compound & symmetry & system & method & remark & result \\
\hline
pseudomorphic Si$_{0.5}$Ge$_{0.5}$/Si(001) & - & Ge atom (bonded to 1 Si at 2.42 Å and 2 Ge at 2.45 to 2.60 Å; 2.0 Å from the defect's centre; 4.9 Å into the Si0.5Ge0.5 from the interface) at a Si vacancy (charge 0; 3.5 Å into the Si0.5Ge0.5 from the interface) in a stack & r2SCAN ΔSCF on HSE06 geometries & atoms' shifts narrowly missed their lab check; one small model of the interface & core-level Ge 2p binding-energy shift (relative to the same atom without the defect) -0.17 eV \\
gaseous Ta(OMe)4 & - & name: tetramethoxotantalum & G0W0@ωB97X-D3(BJ)//ωB97X-D3(BJ) & not checked against measurements & binding energy of occupied level 7 (counted from the highest, with levels of like energy grouped) 14.6 eV; binding energy of occupied level 8 (counted from the highest, with levels of like energy grouped) 15.1 eV; binding energy of occupied level 9 (counted from the highest, with levels of like energy grouped) 15.3 eV; binding energy of occupied level 10 (counted from the highest, with levels of like energy grouped) 15.3 eV; binding energy of occupied level 11 (counted from the highest, with levels of like energy grouped) 15.7 eV; binding energy of occupied level 12 (counted from the highest, with levels of like energy grouped) 16.1 eV \\
Si & - & Cl on a lattice site ($\mathrm{Cl_{Si}}$), charge 0, spin 1/2, about C1 symmetry, nucleus: Si with 4 Si at 2.35 to 2.36 Å, 6.81 Å from the atom with the most spin & PBEsol on HSE06 geometries & may be spin-contaminated; rough, as it's sensitive to the k-mesh; the isotropic part lacks core polarization & isotropic ²⁹Si hyperfine coupling a 2.84 MHz; axial ²⁹Si hyperfine coupling b (A∥ = a + 2b) 0.29 MHz \\
zinc-blende SiGe & F$\bar{4}$3m, No. 216 & Sb–P defect pair ($\mathrm{Sb_{Si}}$–$\mathrm{P_{Ge}}$), an ordered alloy, charge +1, spin 1/2, about C3v symmetry, nucleus: Si with 4 Ge at 2.40 Å, 5.83 Å from the atom with the most spin, mean of 3 alike & PBEsol on HSE06 geometries & the isotropic part lacks core polarization & isotropic ²⁹Si hyperfine coupling a -26.2 MHz; axial ²⁹Si hyperfine coupling b (A∥ = a + 2b) -1.00 MHz \\
a-Si:H (10% H, H$_{12}$Si$_{108}$ cell) & - & reaction Si-H + NH3 → Si-NH2 + H2 of one molecule with one Si-H bond, at one 1.5 Å bond picked as typical, with the attacked Si bonded to H at 1.50, Si at 2.35, Si at 2.36 and Si at 2.36 Å, and the leaving H to 1 Si, with the molecule beside it, before it reacts & r2SCAN+rVV10 & a learned potential made the glass & distance from the attacked Si to the leaving H 1.57 Å; distance from the attacked Si to the molecule's N 1.90 Å; distance from the molecule's N to the transferred H 1.03 Å; distance from the leaving H to the transferred H 2.22 Å \\
elementary step Si$_{2}$Cl$_{6}$* → SiCl$_{2}$SiCl$_{3}$* + Cl* on TaSi$_{2}$(10$\bar{1}$2) (Si termination) with CH$_{3}$ pre-adsorbed at 6.5 per nm² & - & cell cross-section 1.53 nm^2 & harmonic transition-state theory on r2SCAN+rVV10//rev-vdW-DF2 & the same calculation in rev-vdW-DF2 missed its lab check on clean surfaces' barriers; the surface itself rearranges; the barrier may be too low, as DFT didn't follow the whole path; may be too fast, as any rise to the separated fragments isn't counted & log10 of the forward rate constant in s⁻¹ (200 °C) 4.2; log10 of the forward rate constant in s⁻¹ (300 °C) 5.8; log10 of the forward rate constant in s⁻¹ (400 °C) 6.9; log10 of the reaction probability per collision from the gas (300 °C, if the layer doesn't block it) -6.7 \\
Ru & P6$_{3}$/mmc, No. 194 & periodically ordered alloy containing 1 Os_Ru per 16 Ru lattice sites, cell formula Ru$_{15}$Os, SG P$\bar{6}$m2, charge 0, tensile axis [0001], other σ$_{ij}$ = 0 & r2SCAN meta-GGA & - & transverse strain (perpendicular to the load and to [2-1-10], at 1% tensile strain) -0.2 %; transverse strain (perpendicular to the load and to [2-1-10], at 2.5% tensile strain) -0.5 %; transverse strain (perpendicular to the load and to [2-1-10], at 5% tensile strain) -1.0 %; transverse strain (perpendicular to the load and to [2-1-10], at 7.5% tensile strain) -1.3 %; transverse strain (perpendicular to the load and to [2-1-10], at 8.8% tensile strain) -1.5 %; transverse strain (perpendicular to the load and to [2-1-10], at 10% tensile strain) -1.7 % \\
clean anatase TiO$_{2}$(101) & - & surface Ti atom (bonded to 5 O, and to Cl of the adsorbate; 0.7 Å below the adsorbate-free surface's top heavy atom; one of 2 alike) beside intact adsorbed TaCl5, surface coverage 0.86 nm⁻² & HSE06 ΔSCF on r2SCAN+rVV10 geometries & its lab check passed, but had no case like this; less sure, as electrons probably drifted into a level that the hole pulls down; less sure for a transition metal in a compound & core-level Ti 2p3/2 binding-energy shift (relative to the substrate's own line) -0.13 eV \\
amorphous In-Ga-Zn-O (In:Ga:Zn = 5:1:3) & - & O atom (bonded to 2 In and 2 Zn; 3.38 Å from the defect) at an O vacancy (charge 0; the missing O was bonded to 4 In; nearest metals In at 1.8 Å, In at 1.9 Å, In at 1.9 Å, In at 3.6 Å and In at 3.7 Å) & HSE06 on r2SCAN geometries & such values missed their lab check; a learned potential made the glass; the sign means little, as η is near 1 & quadrupole coupling C_Q of ¹⁷O -1.38 MHz \\
GeS$_{2}$ glass & - & reaction Ge-S + H2S → Ge-SH + H-S of one molecule with one Ge-S bond, after reaction at a typical 2.22 Å bond between the Ge under attack (4 S neighbors) and the leaving S (2 Ge neighbors, bond angle 106°) & r2SCAN+rVV10 & a learned potential made the glass & distance from the attacked Ge to the leaving S 3.31 Å; distance from the attacked Ge to the molecule's S 2.20 Å; distance from the molecule's S to the transferred H 2.73 Å; distance from the leaving S to the transferred H 1.35 Å \\
B3-type ZnO with cation-site occupancies of 25% Li and 25% B & - & 0 GPa, Zn$_{24}$Li$_{12}$B$_{12}$O$_{48}$ quasirandom supercell, single configuration & DFT (PBEsol) & not checked against measurements & lattice constant a 4.311 Å \\
hafnon (HfSiO$_{4}$) & - & H–La defect pair ($\mathrm{H_{i}}$–$\mathrm{La_{Hf}}$), -1 charge state, S = 1/2, symmetry close to C1 & PBEsol on HSE06 geometries & this charge is never the stable one & net spin on all the H atoms 0.54 electrons; net spin on all the Hf atoms 0.03 electrons; net spin on all the La atoms 0.00 electrons; net spin on all the O atoms 0.42 electrons; net spin on all the Si atoms 0.01 electrons \\